compound	symmetry	case	method	calculated lowest direct band-gap energy E_dir [eV]
AlNH2	P3m1	on the lattice of GaNH2	HSE06+D3(BJ)	6.438
MgIn₂Se₄	R3̄m	-	HSE06+D3(BJ)	1.337
CuIn₄AlTe₈	P4̄2m	-	mBEEF	0.709
HgGa₂Se₂	R3̄m	-	PBEsol0	2.685